Calculations on SrPtGe3 (Fmm2) with SevenNet-l3i5 (machine-learned potential) yield a maximum phonon frequency at Γ (simulation cell) of 216.0 cm⁻¹. Calculations on Ba3SrBr4I4 (I4mm) with PET-OMat-S (machine-learned potential) yield a maximum phonon frequency at Γ (simulation cell) of 133.7 cm⁻¹ and a mixing energy relative to BaBrI and SrBrI in the P4/nmm structure of 3.246 meV atom⁻¹. With HSE06, we obtain for K2NaLiCu4Se4 (C2/m) a maximum phonon frequency at Γ (simulation cell) of 227.3 cm⁻¹. With LDA, we obtain for K2InGaH4 (Amm2) a maximum phonon frequency at Γ (simulation cell) of 1607 cm⁻¹ and a mixing energy relative to KGaH2 and KInH2 in the Cmcm structure of 5.400 meV atom⁻¹. Calculations on chalcopyrite CuGaS2 with HSEsol yield a maximum phonon frequency at Γ (simulation cell) of 375.4 cm⁻¹. With MACE-MPA-0 (machine-learned potential), we obtain for Tl2TaSI5 (I4mm) (remark: doubtful: it relaxed to a cell whose proportions differ from the given one's by over 8%) a maximum phonon frequency at Γ (simulation cell) of 498.2 cm⁻¹. With SevenNet-0 (machine-learned potential), we obtain for In2BiO2 (Fmmm) a maximum phonon frequency at Γ (simulation cell) of 422.6 cm⁻¹. With r²SCAN+D3(BJ), we obtain for BaSrLaTaO6 (Cm) a maximum phonon frequency at Γ (simulation cell) of 785.7 cm⁻¹. With r2SCAN, we obtain for Rb2VF4 (I4/mmm) (+1% biaxial strain in the (001) plane, other dimensions held) a maximum phonon frequency at Γ (simulation cell) of 484.9 cm⁻¹, a max. atomic spin moment m_s of 2.417 μ_B, an E_strain of 1.415 meV atom⁻¹ and a mean biaxial stress (tension positive) of 1.279 GPa. With HSE06, we obtain for Cd5ZnS4Te2 (Cm) a maximum phonon frequency at Γ (simulation cell) of 294.0 cm⁻¹. Calculations on Sr2CuAg3Te4 (C222) with optPBE-vdW yield a maximum phonon frequency at Γ (simulation cell) of 130.0 cm⁻¹ and a mixing energy relative to SrAg2Te2 and SrCu2Te2 in the I4/mmm structure of 15.15 meV atom⁻¹. Calculations on Ba2ZnO2BrCl (Cm) with HSE06 yield a maximum phonon frequency at Γ (simulation cell) of 694.4 cm⁻¹ and a mixing energy relative to Ba2ZnO2Cl2 and Ba2ZnO2Br2 in the C2/m structure of 3.653 meV atom⁻¹. Calculations on V2O5 (P-1) (under 3 GPa pressure) with HSE06 yield a maximum phonon frequency at Γ (simulation cell) of 1109 cm⁻¹. Calculations on SnPb2O4 (P1) with rVV10 yield a maximum phonon frequency at Γ (simulation cell) of 615.1 cm⁻¹ and a mixing energy relative to Sn3O4 and Pb3O4 in the P21/c structure of -47.04 meV atom⁻¹. With HSE12s, we obtain for Ba2CaScSb2 (P-4m2) a maximum phonon frequency at Γ (simulation cell) of 220.6 cm⁻¹. With MACE-MPA-0+D3(BJ) (machine-learned potential), we obtain for ordered Si0.5Ge0.5O2 (Cm) a maximum phonon frequency at Γ (simulation cell) of 1042 cm⁻¹. With CHGNet 0.3.0 (machine-learned potential), we obtain for SbRuO3 (R3c) (remark: doubtful: it relaxed to a cell whose proportions differ from the given one's by over 8%) a maximum phonon frequency at Γ (simulation cell) of 464.8 cm⁻¹. With r²SCAN+rVV10, we obtain for CdCP2 (P21/c) (on the lattice of HgCP2) a maximum phonon frequency at Γ (simulation cell) of 1322 cm⁻¹. Calculations on Rb2LuGaCl6 (R-3) with optB88-vdW yield a maximum phonon frequency at Γ (simulation cell) of 278.8 cm⁻¹. Calculations on MgSiPSb (Cc) with r2SCAN yield a maximum phonon frequency at Γ (simulation cell) of 457.6 cm⁻¹. Calculations on HfPd5 (P2/m) with PET-MAD-S 1.6 (machine-learned potential) yield a maximum phonon frequency at Γ (simulation cell) of 200.8 cm⁻¹. Calculations on KRb3Ge2As4 (Cm) with HSE06 yield a maximum phonon frequency at Γ (simulation cell) of 275.4 cm⁻¹ and a mixing energy relative to Rb2GeAs2 and K2GeAs2 in the Ibam structure of 2.092 meV atom⁻¹. Calculations on Ag3TlBi2O6 (C2/m) with MACE-MPA-0 (machine-learned potential) yield a maximum phonon frequency at Γ (simulation cell) of 479.4 cm⁻¹. With GAM, we obtain for KCdCl2Br (P4/mmm) a maximum phonon frequency at Γ (simulation cell) of 251.6 cm⁻¹. Calculations on Al2InGaPSb3 (Amm2) with r2SCAN yield a maximum phonon frequency at Γ (simulation cell) of 355.0 cm⁻¹ and a mixing energy relative to In3GaPSb3 and Al3GaPSb3 in the Amm2 structure of 21.99 meV atom⁻¹. With r2SCAN, we obtain for K2TaNbO6 (R3) a maximum phonon frequency at Γ (simulation cell) of 789.3 cm⁻¹ and a mixing energy relative to KNbO3 and KTaO3 in the R-3 structure of 1.097 meV atom⁻¹. With HSE06, we obtain for MgNa2SnS4 (I-4) a maximum phonon frequency at Γ (simulation cell) of 361.7 cm⁻¹. With HSE06, we obtain for Ca2SnSe4 (Pbam) a maximum phonon frequency at Γ (simulation cell) of 243.9 cm⁻¹. Calculations on Rb2LiIrI6 (P-3m1) with r2SCAN yield a maximum phonon frequency at Γ (simulation cell) of 228.1 cm⁻¹. With HSE06, we obtain for Cu2AlGaS2Se2 (C2) a maximum phonon frequency at Γ (simulation cell) of 421.4 cm⁻¹ and a mixing energy relative to CuAlSSe and CuGaSSe in the I212121 structure of 0.906 meV atom⁻¹. Calculations on AgMnInTe3 (P1) ((100) biaxial strain, ε = -3%) with r2SCAN yield a maximum phonon frequency at Γ (simulation cell) of 204.4 cm⁻¹, a max. atomic spin moment m_s of 4.429 μ_B, an E_strain of 9.347 meV atom⁻¹ and a mean biaxial stress (tension positive) of -1.499 GPa. With PBEsol, we obtain for CaBi2S3O (Cm) a maximum phonon frequency at Γ (simulation cell) of 356.2 cm⁻¹ and a mixing energy relative to CaBi2O4 and CaBi2S4 in the C2/m structure of 52.17 meV atom⁻¹.